When a Cd substitutional on Ga in Ba1 F1 Ga1 O4 Sr2 (I4/mcm, tetragonal) (1 out of 4) is calculated with vdW-DF-cx, the net magnetic moment of the simulation cell (spin only) is 1.003 μ_B and the largest local spin magnetic moment μ_spin is 0.163 μ_B. We ran DFT (PBEsol) on Al1 Cu3 Ni1 (Cm, monoclinic) and found that its mean density of states in a window of roughly ±0.4 eV centred on EF is 0.473 states/eV per atom.